Computed values

reaction RuF4* → RuF3* + F* on Al-terminated RuAl(100) precovered with 11.2 F per nm², surface cell area 1.07 nm² by rev-vdW-DF2 (remark: this method missed its lab check on clean surfaces' barriers; the surface itself rearranges; the layer rearranges into a higher form than its reference, and a lower one may exist) → activation barrier from the adsorbed reactant 0.83 eV, reverse activation barrier from the separately adsorbed products 0.45 eV, energy of the transition state less that on the clean surface, both relative to the gas 3.63 eV
second transition state in the aqueous cleavage of the Ge-Cl bond of Ge(OH)3-Cl by H3PO4, 3 further explicit waters, etchant at 1 mol/L, associative path; at this point: H transfer by B3LYP-D4/C-PCM → Ge-Cl distance (bond to the leaving group) 2.398 Å, magnitude of the imaginary frequency 477 cm-1
the aqueous cleavage of the Si-Cl bond of SiCl3-Cl by water (helped by HF), 3 further explicit waters, etchant at 1 mol/L, associative path by PBE0-D3(BJ)/SMD//B3LYP-D4 (remark: this method missed its lab check; the change with temperature is unreliable) → log10 of the Eyring rate per bond in s⁻¹ (80 °C, 1 mol/L of etchant) 2.1
Cu solute at the Al Σ5(210)[001] STGB (fcc), interstitial occupancy, solute areal density of 2.8×10¹⁴ cm⁻² by LAK + Landauer transport (remark: the same calculation in r2SCAN missed its lab check on pure metals' clean boundaries; may not be converged) → specific resistance added to the clean boundary's -0.025 fΩ m², specific resistance 0.425 fΩ m², mean electron reflection probability 37.0 %, Landauer conductance per area 0.8720 ×10¹⁵ S/m²